We ran r2SCAN on Mn5Fe2H13 (space group R3m) and found that its magnetic moment per atom is 0.00 μB per atom.
When Li6C3Cl2 (space group P21/c) is calculated with HSE06, the calculated smallest direct gap is 3.14 eV, the ρ_calc is 1.61 g/cm³ and the decomposition energy (negative if stable) is 52 meV/atom.
We ran r2SCAN on RhIrO4 (space group Cmmm) and found that its heat of formation is -0.98 eV atom⁻¹.
We ran r2SCAN on Na2BaGa2O2N2 (space group P42/m) and found that its ρ_calc is 5.02 g/cm³, its decomposition energy (negative if stable) is 30 meV/atom and its E_coh is 4.12 eV atom⁻¹.